DFT results

Crystal	Symmetry	Case	Theory	Remark	Result	experiment
Co2HfCSi	Cmcm	-	r2SCAN	-	lattice constant a 3.419 Å; lattice constant b 10.52 Å; lattice constant c 6.538 Å	-
PtNb2S4Se2	C2/m	sheet, 1 layer	HSE06+D3(BJ)	-	calculated band gap 0.00 eV	-
WRh3	P63/mmc	Lu substituting for W, 1 in 6	r2SCAN	-	density of states within about 0.4 eV of the Fermi level 0.658 states/eV per atom	-
rhombohedral Sb	R-3m	-	r2SCAN	-	density of states within about 0.4 eV of the Fermi level 0.169 states/eV per atom	-
MgHfN2	R-3m	(10-10) surface, 5.5 Å film	r2SCAN	doubtful: it includes the strain energy of another functional's geometry	surface energy 3.55 J/m2	-
NaNiF3	No. 63	-	OFR2	not the ground state	largest spin moment on one atom 1.699 μB	NaNiF3 (orthorhombic, Pnma): ordered moment = 2 μB (for Ni, 4.2 K)
La6Ga2NO	No. 225	neutral La self-interstitial (La_i), 30-atom cell, from the pure elements	r2SCAN+D3(BJ)-ATM	doubtful: it includes the strain energy of another functional's geometry	formation energy 2.93 eV	-
Hf3In4	No. 127	Y on the Hf site (YHf) (10-fold site), 1 in 12	r2SCAN	-	lattice constant a 10.26 Å; lattice constant c 3.126 Å; mean distance from the doped site to its 10 nearest neighbours 3.189 Å; change in volume per atom 1.111 %	-
Ca3Au2AgIn3	No. 189	-	PET-OMat-S (machine-learned potential)	-	lowest optical phonon at the zone centre (negative if imaginary) 60.68 cm⁻¹	-
Co5Se8	No. 119	neutral antisite Se on the Co sublattice (SeCo) (4-fold site), 26-atom cell	r2SCAN+rVV10	-	density of states within about 0.4 eV of the Fermi level 0.505 states/eV per atom	-
TiPt2S2Se4	No. 164	neutral Ti-site vacancy (VTi), 36-atom cell, from the pure elements	BEEF-vdW	doubtful: it relaxed to a cell whose proportions differ from the given one's by over 8%	formation energy 6.64 eV	-
Fr2Te3	No. 36	(110) slab, 6.9 Å film	HSE12	-	calculated smallest direct gap 2.228 eV	-